DFT results

Q: What does r²SCAN+rVV10 with HSE06 band edges give for a N-for-Te substitution in Ge$_{3}$TeSe$_{2}$ [P3m1] (optimal growth conditions for forming the defect)?
A: The ΔH$_{f}$ (E$_{F}$ = E$_{VBM}$ + E$_{g}$/2) is 1.59 eV.

Task: estimate the r²SCAN with HSE06 band edges result for a H interstitial defect in Mo$_{2}$InBi$_{3}$O$_{12}$ [C2/c] (optimal growth conditions for forming the defect).
Answer: ΔH$_{f}$ (E$_{F}$ = E$_{VBM}$ + E$_{g}$/2) 0.19 eV

Q: What does r²SCAN+rVV10 with HSE06 band edges give for a H interstitial defect in In$_{3}$Sc$_{2}$YSe$_{6}$ [C2/m] (optimal growth conditions for forming the defect)?
A: The ΔH$_{f}$ (E$_{F}$ = E$_{VBM}$ + E$_{g}$/2) is 1.23 eV.

Q: What does r²SCAN with HSE06 band edges give for Ba vacancy in BaAlNbO5 [C2/c] (in the growth that favours it most)?
A: The ΔH$_{f}$ (E$_{F}$ = E$_{VBM}$ + E$_{g}$/2) is 1.63 eV.

Q: What does r²SCAN with HSE06 band edges give for a Cr-for-Zn substitution in ordered Cd$_{0.2}$Zn$_{0.8}$Se [R3m] (Wyck. 3a, frac. coords. 0 0 0.8, most defect-favoring growth limit) (remark: further charges may be stable)?
A: The ΔH$_{f}$ (E$_{F}$ = E$_{VBM}$ + E$_{g}$/2) is 0.80 eV.

Q: What does r²SCAN with HSE06 band edges give for a F-for-O substitution in normal spinel magnesium orthotitanate (optimal growth conditions for forming the defect)?
A: The ΔH$_{f}$ (E$_{F}$ = E$_{VBM}$ + E$_{g}$/2) is -0.25 eV.

Task: estimate the r²SCAN with HSE06 band edges result for a Zr-for-Sc substitution in Sc$_{2}$CaS$_{4}$ [Pnma] (4c site at fractional coordinates (0.09, 0.25, 0.9), growth optimized for forming this defect).
Answer: ΔH$_{f}$ (E$_{F}$ = E$_{VBM}$ + E$_{g}$/2) -0.47 eV

Task: estimate the r²SCAN+rVV10 with HSE06 band edges result for a Mg-for-Li substitution in InLiK$_{2}$As$_{2}$ [Cmce] (optimal growth conditions for forming the defect).
Answer: ΔH$_{f}$ (E$_{F}$ = E$_{VBM}$ + E$_{g}$/2) 0.09 eV

Q: What does r²SCAN+rVV10 with HSE06 band edges give for a Si vacancy in CdAg$_{2}$SiTe$_{2}$Se$_{2}$ [C2] (optimal growth conditions for forming the defect)?
A: The ΔH$_{f}$ (E$_{F}$ = E$_{VBM}$ + E$_{g}$/2) is 2.07 eV.

Task: estimate the r²SCAN with HSE06 band edges result for N on Se's site in CdBeSe2 [Pna21] (site 4a at 0.05 0.6 0.66, in the growth that favours it most).
Answer: ΔH$_{f}$ (E$_{F}$ = E$_{VBM}$ + E$_{g}$/2) 2.13 eV

Task: estimate the r²SCAN+rVV10 with HSE06 band edges result for an Ag vacancy in CdAg$_{2}$SiTe$_{4}$ [I$\bar{4}$2m] (optimal growth conditions for forming the defect).
Answer: ΔH$_{f}$ (E$_{F}$ = E$_{VBM}$ + E$_{g}$/2) -0.08 eV

Q: What does r²SCAN+rVV10 with HSE06 band edges give for a Co-for-Ca substitution in olivine-type Ca$_{2}$SiSe$_{4}$ (Wyck. 4a, frac. coords. 0 0 0, most defect-favoring growth limit)?
A: The ΔH$_{f}$ (E$_{F}$ = E$_{VBM}$ + E$_{g}$/2) is 0.61 eV.

Task: estimate the r²SCAN with HSE06 band edges result for F on O's site in Ag2GeO3 [P212121] (site 4a at 0.15 0.92 0.96, in equilibrium with the phases into which the crystal would decompose).
Answer: ΔH$_{f}$ (E$_{F}$ = E$_{VBM}$ + E$_{g}$/2) 0.82 eV

Q: What does r²SCAN with HSE06 band edges give for Si on Al's site in rhombohedral BiAlO3 [R3c] (in the growth that favours it most)?
A: The ΔH$_{f}$ (E$_{F}$ = E$_{VBM}$ + E$_{g}$/2) is 1.44 eV.

Q: What does r²SCAN with HSE06 band edges give for a H interstitial defect in triclinic CaGe$_{2}$O$_{5}$ (optimal growth conditions for forming the defect)?
A: The ΔH$_{f}$ (E$_{F}$ = E$_{VBM}$ + E$_{g}$/2) is 0.33 eV.

Task: estimate the r²SCAN with HSE06 band edges result for a Mg vacancy in ordered Mg$_{0.75}$Zn$_{0.25}$O [Pmmm] (Wyck. 1a, frac. coords. 0 0 0, most defect-favoring growth limit) (remark: further charges may be stable).
Answer: ΔH$_{f}$ (E$_{F}$ = E$_{VBM}$ + E$_{g}$/2) 0.65 eV